First-principles data

[r2SCAN+SOC] In₆HgTe₄ [P-1, No. 2], (110) surface, 4.0 Å film (remark: doubtful: it includes the strain energy of another functional's geometry): surface energy γ = 0.16 J m⁻²
[DFT (r2SCAN)] Sc₂HfRu₃ [P4/mmm, No. 123], neutral vacancy on the Sc sublattice, 24-atom cell, from the pure elements: defect formation energy = 5.40 eV
[HLE17] Cs2In3 [I4/mmm]: calculated energy band gap = 0.00 eV
[DFT (LDA)] neptunium dihydride [Fm-3m, No. 225], Hf at the Np position, 1 in 16 (remark: not the ground state): ΔE_sub = -2.18 eV
[HSEsol] Hf3S2SeTe3 [R3], sheet, 2 layers: electron affinity (EA) = 4.68 eV
[r2SCAN+rVV10] W8Cr [I4/mmm]: DOS within ~0.4 eV of E_F = 0.465 states/eV per atom
[DFT-PBEsol] orthorhombic perovskite potassium metaniobate, neutral F in an interstitial position, 30-atom cell: M_tot per cell = 1 μB, maximum atom-resolved spin moment = 0.481 μB
[hybrid DFT (HSE06)] AgCd₂AlS₄ [I-42m, No. 121], (100) surface, 14.3 Å film: VBM depth below vacuum = 6.98 eV
[r2SCANh] Cd₂Zn₄S₂Te₃Se [Cm, No. 8] (remark: doubtful: it includes the strain energy of another functional's geometry): mixing energy relative to CdZn₂STe₂ and CdZn₂SSe₂ in the P3m1 structure = 5.819 meV/atom
[DFT (r2SCAN)] Sr₄HgPb₂ [R-3m, No. 166], Ga at the Pb position, 1 in 8: a = 5.699 Å, c-axis lattice parameter = 27.89 Å, ⟨d⟩ from the doped site to its 8 NNs = 3.446 Å, relative variation of the volume per atom = -0.976 %
[hybrid DFT (HSE06)] V2Zn3HgGa2 [Fmmm]: calculated energy band gap = 0.00 eV
[hybrid DFT (HSE06)] Y5RuAg4, (101) film, about 10 Å thick (on the ordered crystal's own axes), with Zn for the outermost Ag: work function φ = 3.40 eV
[DFT (LDA)] MgNiSi [I4/mmm], neutral Si vacancy, 30-atom cell, from the pure elements (remark: doubtful: it includes the strain energy of another functional's geometry): defect formation energy = 1.77 eV
[DFT-PBEsol] Pt₂PdB [Cmcm, No. 63], (100) surface, 6.7 Å film (remark: doubtful): DOS within ~0.2 eV of E_F = 0.449 states/eV per atom
[DFT-PBEsol] SrMgCu₂Si₂ [P-3m1, No. 164], neutral H in an interstitial position, 24-atom cell, from the pure elements: defect formation energy = -0.36 eV
[PBEsol+DMFT] RhPdAs, (10-10)-cut slab, about 11 Å thick (on the ordered crystal's own axes), with Pt for the outermost Pd: largest local d moment surviving at long times in the paramagnet = 0.070 μB, largest unscreened (instantaneous) d-shell local moment = 1.188 μB, quasi-particle mass in units of the bare band mass = 1.080
[PBEsol+D3(BJ)] KLiCu₂Br₄ [I222, No. 23]: calculated E_g^dir = 2.646 eV
[hybrid DFT (HSE06)] BaInTeO6 [P312], neutral Ba interstitial, 27-atom cell, from the pure elements (remark: doubtful: it includes the strain energy of another functional's geometry): defect formation energy = -8.38 eV
[DFT (r2SCAN)] MgLa₂NbO₆ [R-3, No. 148], N at the O position, 1 in 18: a = 5.750 Å, c-axis lattice parameter = 13.53 Å, ⟨d⟩ from the doped site to its 2 NNs = 2.005 Å, relative variation of the volume per atom = 1.092 %
[HSE03] SrNiSn₂Ge [I4mm, No. 107], neutral Ni antisite on the Ge site, 25-atom cell: DOS within ~0.4 eV of E_F = 0.345 states/eV per atom
[hybrid DFT (HSE06)] PtSbAs [P213], (001) surface, 9.3 Å film (remark: doubtful: it includes the strain energy of another functional's geometry): surface energy γ = 0.99 J m⁻²
[HSE06+D3(BJ)] HfSTe [P-3m1, No. 164], I at the Te position, 1 in 8: DOS within ~0.4 eV of E_F = 0.248 states/eV per atom
[DFT (LDA)] Ag2CdI4 [I-42m], (101) surface, 22.7 Å film: electron affinity (EA) = 4.41 eV
[DFT-PBEsol] double perovskite Ba₂MgMoO₆, Cl at the O position, 1 in 24: ΔE_sub = 3.21 eV